formula & symmetry & case & method & remark & result \\
\hline
organosilicate glass (SiCOH) with one methyl group to three Si (modelled as Si30C10O55H30) & - & one Ne atom, at one cell's bottleneck, in a ring of 9 Si and 9 O atoms, centred 2.15 Å from the nearest atom of the undisturbed glass, closest contact Ne to H 2.27 Å & r2SCAN+rVV10 & the glass is a bond-switching model & hop distance over the barrier 5.1 Å; maximum net host-atom displacement Δr$_{max}$ for the jump 0.2 Å; single-hop migration barrier from the shallower site (coarser settings) 0.13 eV; saddle-point energy of that single hop relative to its lower-energy endpoint (lower-precision settings) 0.14 eV \\
low-density non-crystalline InGaZnO$_{4}$ (mass density 5.53 g/cm³) & - & O atom (bonded to 2 In and 2 Zn; 3.11 Å from the defect) at interstitial H (charge -1; as a hydroxyl; nearest metals In at 2.5 Å, In at 2.7 Å, Zn at 2.7 Å, In at 2.7 Å and In at 2.9 Å) & HSE06 on r2SCAN geometries & such values missed their lab check; a learned potential made the glass; metals trap two of the electrons, and in HSE06 such forms are almost never as stable as charge +1; includes a lasting rearrangement of the glass; the sign means little, as η is near 1 & ¹⁷O quadrupolar coupling constant C_Q 2.47 MHz \\
MoCl5 adsorbed on Mo(110) precovered with 23.2 B per nm² & - & 1.12 nm² cell & r2SCAN+rVV10//rev-vdW-DF2 & the same calculation in rev-vdW-DF2 missed its lab check on clean surfaces & adsorbate binding energy (negative = attractive) -1.55 eV \\
CH₂C(C)N* → CH₂CC* + N* on the Al-terminated Al₃Ta(110) surface & - & - & harmonic transition-state theory on RPBE//rev-vdW-DF2 & - & log10 of the forward rate constant in s⁻¹ at 200 °C -0.2; log10 of the forward rate constant in s⁻¹ at 300 °C 2.3; log10 of the forward rate constant in s⁻¹ at 400 °C 4.0; log10 of the reverse reaction rate per site in s⁻¹ at unit coverages and 300 °C 5.6 \\
oxygen vacancy with incorporated fluorine near the interface between amorphous SiO$_{2}$ and the amorphous InGaZnO$_{4}$ beneath it & - & in the amorphous InGaZnO$_{4}$, 0.8 Å away from interface 1 & HSE & one site in one model; shallow levels aren't counted & most stable charge state over the full E$_{F}$ range of the a-InGaZnO$_{4}$ bandgap 1 e \\
gas-phase dissociation guan → (CH3)2CHNCNCH(CH3)2 + NMe2 & - & parent molecule: the neutral radical of the N,N'-diisopropyl-2-dimethylamidoguanidinato ligand & ωB97M-V//ωB97X-D3(BJ) & not checked against measurements & bond cleavage energy at 0 K 0.77 eV \\
intermediate IM2 in the attack of HF on SiH$_{3}$-SnH$_{3}$ (a molecular model of SiGeSn) leading to Si–Sn cleavage in water & - & 3 further explicit waters, etchant at 1 mol/L, associative path; at this point: with the bond broken and a new group on the center & B3LYP-D4/C-PCM & - & Si–Sn_LG distance (LG: leaving group) 4.473 Å; Si–F bond distance (new bond) 1.650 Å; angle between the newly formed bond and the leaving-group bond 122 degrees \\
β-Si3N4(0001) with 6.0 NH2 and 6.0 NH per nm² & - & band of the C-H stretch of CH3 bonded to N (the 2nd highest in wavenumber of 3 such; one mode per cell) at the reacting site after the step N-H* + HfCp(NMe2)3 → N-Hf(C5H5)(NMe2)2* + HNMe2, 1.5 nm² cell & GGA-PBEsol & not checked against measurements; the product may have lower forms; rough, from few k-points & per-cell infrared absorption intensity summed over x and y in the surface plane 15 km/mol \\
gas-phase dissociative electron attachment e⁻ + BMe3(PH3) → BMe2(PH3)⁻ + CH3 & - & - & ωB97M-V//ωB97X-D3(BJ) & not checked against measurements & thermochemical onset at 0 K 3.18 eV \\
SiClCH₃* → CH₃* + SiCl* on Ni/Si-terminated NiSi(111) & - & - & optB88-vdW//rev-vdW-DF2 & the same calculation in rev-vdW-DF2 missed its lab check & forward activation barrier from the adsorbed reactant 1.21 eV \\
H interstitial in an amorphous In-Zn mixed oxide (In:Zn = 1:1 by moles of metal) & - & E$_{F}$ = E$_{CBM}$, μ = ½E(H$_{2}$) & HISS & a learned potential made the glass; not checked against measurements; some of its traps are shallow in r2SCAN, and may ionise in a larger cell & σ of the defect formation energy E^f over all sampled sites for q = -1 0.56 eV; site-to-site standard deviation of the defect formation energy (q = -1, hydride only for q = -1) 0.40 eV \\
product complex of the gas-phase ligand exchange Cu(P(CH3)3)(acac) + AlH3 → CuH(P(CH3)3) + AlH2(acac) & - & singlet; acac: acetylacetonate & ωB97M-V//ωB97X-D3(BJ) & not checked against measurements & enthalpy relative to the separated reactants at 298 K -211.4 kJ mol⁻¹ \\
As dangling bond (back-bonds to one As, one Ga and one In) near Al$_{2}$O$_{3}$ on In$_{0.5}$Ga$_{0.5}$As(001) with an As-terminated surface & - & 1.3 Å into the In0.5Ga0.5As from interface 1, the upper As-terminated (001) face of In0.5Ga0.5As against Al2O3, total charge 0, reaction: As• + H2O → As-OH + H & LC-ωPBE & one path at one site in one model; the released atom ends up bonded, not free; an end point may not be fully relaxed; may include a change elsewhere in the stack; more than one step, with one saddle converged; not checked against measurements & E$_{TS}$ − E$_{FS}$ 1.32 eV \\
gaseous SeOF & - & name: fluorooxoselenium & ωB97M-V without VV10//ωB97X-D3(BJ) & - & permanent dipole moment 2.73 D \\
H transfer to the surface (Si$_{3}$H$_{8}$* → SiH$_{3}$SiH$_{2}$SiH$_{2}$* + H*) on the Si-terminated (112) slab of tetragonal MoSi$_{2}$ with a preadsorbed O layer of 12.1 atoms nm⁻² & - & surface cell area 1.24 nm² & RPBE//rev-vdW-DF2 & not checked against measurements; the surface itself rearranges; the layer has a lower arrangement that the search missed; may include a further rebuilding of the surface & reaction energy for separately adsorbed reactants and products -0.20 eV \\
(001)-oriented polar orthorhombic Hf$_{0.5}$Zr$_{0.5}$O$_{2}$ (space group Pca2_1) between short-circuited (110)-oriented tungsten electrodes & - & 8 cation planes thick, ordered alloy, bcc W strained to fit the film, abrupt single-domain model, polarization counted from cubic fluorite, with La in place of all the outermost cations and 1/2 O removed for each outermost cation at its top interface & LDA on r2SCAN+rVV10 geometries & not checked against measurements & difference in electron barrier height averaged over both contacts (upward minus downward polarisation) -0.51 eV; energy of the up-polarized state relative to the down-polarized state -0.35 J/m2 \\
the gas-phase ion-pair formation e⁻ + GaH2(SMe) → GaH(SMe)⁺ + H⁻ + e⁻ & - & - & r2SCAN-D4//ωB97X-D3(BJ) & not checked against measurements & thermochemical onset at 0 K 9.55 eV \\
OsAl & Pm-3m & interstitial B, under 1 bar each of B2H6 and H2, if no compound forms & r2SCAN+rVV10 on rescaled r2SCAN geometries & not checked against measurements & log₁₀ solubility of B (B/host atomic ratio) at 100 °C -7.0 \\
monoclinic (P21/c) Hf0.5Zr0.5O2 with Gd on 12.5% of the cation sites, Ce on 6.25% of the cation sites and compensating vacancies on 3.12% of the O sites & - & stress-free, one quasi-random Hf13Zr13Gd4Ce2O62 cell & r2SCAN+rVV10 & - & average effective coordination number of Ce 6.4; mean bond distance of Ce to its bonded neighbours 2.276 Å; average effective coordination number of O 3.3; mean bond distance of O to its bonded neighbours 2.151 Å \\
TiN(111) surface with a full O monolayer at bulk-continuation N sites, one in three O present as O-H & - & reaction O-H* + HfCp2Me2 → O-Hf(C5H5)2Me* + CH4 (HfCp2Me2 = bis(cyclopentadienyl)dimethylhafnium), 0.93 nm² supercell & r2SCAN+rVV10 & - & lower bound on the imaginary frequency of the transition state 1134 cm^-1; ZPE contribution to the energy of the transition state measured from the separated reactants -0.08 eV \\
decomposition of N$_{2}$H$_{4}$* to NH$_{2}$NH* + H* over Ru(0001) in the presence of coadsorbed cyclopentadienyl (Cp) at 1.9 nm⁻² & - & surface cell area 1.59 nm² & optB88-vdW//rev-vdW-DF2 & the same calculation in rev-vdW-DF2 missed its lab check on clean surfaces' barriers; any barrier to entering the layer is left out & E$_{TS}$ − E(gas-phase reactant) -0.38 eV \\
germanium (Ge) & - & manganese interstitial, most stable configuration of each charge state & DD-r2SCAN & - & charge-state +2 relaxation volume, Fermi level pinned to the valence band edge 16.4 Å3; V$_{rel}$ (q = +2, E$_{F}$ = CBM) 31.9 Å3; slope of defect formation energy vs. (001) biaxial tensile strain, charge state +2, Fermi level at VBM -99 meV/%; formation energy change per unit tensile strain under [110] uniaxial stress, q = +2, E$_{F}$ at the valence band maximum -48 meV/% \\
elemental silicon (Si) & - & hafnium interstitial, charge +2, spin 1, about C3v symmetry, nucleus: Si with 4 Si at 2.35 to 2.36 Å, 4.53 Å from the atom with the most spin, mean of 6 alike & PBEsol on HSE06 geometries & the ground state is unsure & atomic spin population (Voronoi partitioning) 0.011 electrons \\
neutral Ga atom interacting with a neutral Cd atom in vacuum & - & lowest-energy spin-unrestricted solution found & scalar-relativistic r2SCAN & - & ⟨S^2⟩ at 0.7 Å separation 0.76; ⟨S^2⟩ at 0.8 Å separation 0.76; ⟨S^2⟩ at 0.9 Å separation 0.76; ⟨S^2⟩ at 1 Å separation 3.75; ⟨S^2⟩ at 1.1 Å separation 3.76; ⟨S^2⟩ at 1.2 Å separation 3.76 \\